Computed values

MS1 predicts that a (010)-oriented surface of monoclinic barium silicide (No. 12) (8.3 Å thick film) has an E$_{vac}$ − E$_{VBM}$ of 3.51 eV.

HISS gives a (110)-oriented surface of half-Heusler HfPtPb (4.5 Å thick film) an E$_{vac}$ − E$_{VBM}$ of 4.21 eV.

LDA predicts that a 2D sheet of Sb$_4$STe$_5$ has an E$_{vac}$ − E$_{VBM}$ of 5.04 eV.

r2SCAN predicts that the (100) surface of Pb2HgS3 (C2/m) (6.0 Å film) has an E$_{vac}$ − E$_{VBM}$ of 4.57 eV.

HSE12s predicts that a 2D sheet of monoclinic Ga$_2$Se$_5$ (gallium selenide) (No. 12) (2 layers thick) has an E$_{vac}$ − E$_{VBM}$ of 5.95 eV.

HSE06 gives the (101) surface of K2OsO2Cl4 (I4/mmm) (16.3 Å film) an E$_{vac}$ − E$_{VBM}$ of 7.16 eV.

HSE06 gives a (010)-oriented surface of monoclinic Ga$_3$NAsSb (No. 8) (3.8 Å thick film) an E$_{vac}$ − E$_{VBM}$ of 5.76 eV.

PBEsol predicts that a (100)-oriented surface of tetragonal Ag$_2$InGaTe$_4$ (silver indium gallium telluride) (No. 121) (15.7 Å thick film) has an E$_{vac}$ − E$_{VBM}$ of 4.55 eV.

LDA gives a (010)-oriented surface of monoclinic MgCd$_2$O$_3$ (magnesium cadmium oxide) (No. 9) (15.6 Å thick film) an E$_{vac}$ − E$_{VBM}$ of 5.86 eV.

PBEsol predicts that a 2D sheet of RhClI$_2$ has an E$_{vac}$ − E$_{VBM}$ of 5.66 eV.

LDA predicts that a (11$\bar{2}$0)-oriented surface of trigonal GaAl$_3$P$_3$As (No. 156) (5.8 Å thick film) has an E$_{vac}$ − E$_{VBM}$ of 5.78 eV.

PBEsol gives a (11$\bar{2}$0)-oriented surface of rhombohedral InAl$_2$B$_2$As$_5$ (No. 160) (5.7 Å thick film) an E$_{vac}$ − E$_{VBM}$ of 4.49 eV.

LDA predicts that a (110)-oriented surface of monoclinic K$_3$BAs$_2$ (No. 15) (6.3 Å thick film) has an E$_{vac}$ − E$_{VBM}$ of 3.11 eV.

vdW-DF3-opt1 gives the (110) surface of Ca2Nb2O7 (C2/m) (5.5 Å film) an E$_{vac}$ − E$_{VBM}$ of 7.01 eV.

HSE06 predicts that a (101)-oriented surface of tetragonal Mg$_2$GeSe$_4$ (No. 121) (10.5 Å thick film) has an E$_{vac}$ − E$_{VBM}$ of 6.79 eV.

r2SCAN gives a (110)-oriented surface of tetragonal lithium gallium oxide (No. 122) (4.7 Å thick film) an E$_{vac}$ − E$_{VBM}$ of 6.12 eV.